First-principles data

Within HSE06, trigonal BaCl6NaSc (space group P-31c) is found to have a calculated electronic band gap of 5.7 eV. triclinic C11H19NO6 (space group P-1) was studied in HSE06, where its calculated electronic band gap equals 6.5 eV. Within HSE06, rhombohedral Ce3Na5Te8 (space group R-3m) is found to have a calculated electronic band gap of 0.0 eV. Within HSE06, trigonal Ba2BiO6Sr (space group P-31c) is found to have a calculated electronic band gap of 0.4 eV.